Crystal & Space group & Method & ⟨ω$_p$⟩ [eV] \\
\hline
CrB-type vanadium monoboride & - & r²SCAN, from the Fermi surface & 4.13 \\
thiospinel Ir$_2$CuS$_4$ & - & r²SCAN+rVV10, from the Fermi surface & 2.31 \\
HfZrN2 & P4/mmm & r²SCAN, from the Fermi surface & 9.03 \\
AlZr$_3$C & Pm-3m, no. 221 & r²SCAN, from the Fermi surface & 3.51 \\
AlTi$_2$C MAX phase & - & r²SCAN, from the Fermi surface & 3.95 \\
Bi$_6$Al$_2$Ca$_5$ & Pbam, no. 55 & r²SCAN+rVV10, from the Fermi surface & 1.73 \\
Ti3Nb2Mo & P21/m & r²SCAN, from the Fermi surface & 3.53 \\
RhNb$_3$ & Pm-3n, no. 223 & r²SCAN, from the Fermi surface & 3.84 \\
Hf$_3$LiN$_4$ & I4/mmm, no. 139 & r²SCAN, from the Fermi surface & 5.00 \\
Cu$_3$Ir & Pnma, no. 62 & r²SCAN, from the Fermi surface & 3.48 \\
Au$_4$Pd$_2$Pr & I4/mmm, no. 139 & r²SCAN, from the Fermi surface & 4.46 \\
RuSc$_5$ & C2/m, no. 12 & r²SCAN, from the Fermi surface & 1.91 \\
Al$_3$W$_2$Ge & P1, no. 1 & r²SCAN, from the Fermi surface & 2.45 \\
InCd$_3$Au$_2$ & Pmc2$_1$, no. 26 & r²SCAN, from the Fermi surface & 5.46 \\
ZrAs$_2$ (zirconium diarsenide) & Pnma, no. 62 & r²SCAN, from the Fermi surface & 1.76 \\
Y3RuGe2 & Pnma & r²SCAN, from the Fermi surface & 1.48 \\